DFT results

crystal, symmetry, method, calculated energy band gap [eV]
ZrIrRhIn, I-4m2, hybrid DFT (HSE06), 0.0